| crystal | space group | system | method | remark | result | observed |
|---|---|---|---|---|---|---|
| NiAs-type molybdenum mononitride | P6<sub>3</sub>/mmc | - | DFT (r2SCAN) | - | lattice constant a 2.853 Å; length of lattice vector c 5.677 Å; calculated density 9.126 g/cm^3; average nearest-neighbor distance 2.174 Å; minimum first-shell coordination distance d<sub>min</sub> of N 2.174 Å; distance from N to its farthest first-shell neighbor 2.174 Å | MoN (phase not stated): density = 9180 kg/m³ |
| cadmium mercury zinc sulfide Cd<sub>4</sub>HgZnS<sub>6</sub> | P3m1 | - | PET-OMAD-S (machine-learned potential) | - | formation energy from the elements -0.57 eV/atom | - |
| cubic potassium manganese trichloride | - | (111) plane strained biaxially by -3%, remaining dimensions unchanged | SCAN+rVV10 | - | calculated energy band gap 3.67 eV | - |
| Ti-Ir-Pt compound Ti<sub>6</sub>IrPt | Pm-3 | - | rSCAN | - | N(E) within ~0.2 eV of E<sub>F</sub> 1.268 states/eV per atom | - |
| HfSiO4 | Cmmm | -1.2% biaxial strain in the (010) plane | mBJ | - | orientationally averaged effective hole mass (harmonic average) 1.971 m₀ | - |
| Ir-Co compound IrCo<sub>3</sub> | Pm-3m | - | DFT (LDA) | - | magnetic moment 0.69 μ_B/atom | - |
| CdAuF5 | P-1 | -0.75% biaxial strain in the (001) plane | CAM-B3LYP | - | calculated energy band gap 7.50 eV | - |
| Pb5Ge3O8 | I4mm | - | DFT (r2SCAN) | - | formation energy from the elements -1.22 eV/atom | - |
| rock-salt HfC | Fm-3m | - | DFT (r2SCAN) | - | calculated energy band gap 0.00 eV | - |
| Ta-Mo-Co-Ni compound TaMoCo<sub>3</sub>Ni<sub>3</sub> | Amm2 | - | DFT (r2SCAN) | - | elastic Debye temperature θ<sub>D</sub> 476.9 K | - |
| titanium niobium cobalt silicide TiNb<sub>3</sub>Co<sub>2</sub>Si<sub>4</sub> | C2 | - | DFT (r2SCAN) | - | average Ti-site bond length (15 nearest neighbors) 2.900 Å | - |
| Sr<sub>2</sub>ZrO<sub>2</sub>Se<sub>2</sub> | I4/mmm | - | DFT (PBEsol) | - | V/N 20.0 A^3/atom | - |
| NbMo<sub>3</sub>S<sub>4</sub>Se<sub>4</sub> | P-6m2 | - | HSE06+D3(BJ) | - | N(E) within ~0.4 eV of E<sub>F</sub> 0.161 states/eV per atom | - |
| Mn-Co-Ni compound Mn<sub>4</sub>Co<sub>3</sub>Ni | I4/mmm | - | DFT (PBEsol) | without LO-TO splitting | highest phonon wavenumber at q = 0 (without LO–TO splitting) 310 cm⁻¹ | - |
| Zr-Mg compound Zr<sub>4</sub>Mg | C2/m | - | DFT (r2SCAN) | - | formation energy from the elements 0.06 eV/atom | - |
| lanthanum indium sulfide LaInS<sub>2</sub> | R-3m | (0001) plane strained biaxially by +3%, remaining dimensions unchanged | hybrid DFT (HSE06) | - | average nearest-neighbor distance 3.043 Å; minimum first-shell coordination distance d<sub>min</sub> of S 2.935 Å; distance from S to its farthest first-shell neighbor 3.365 Å | - |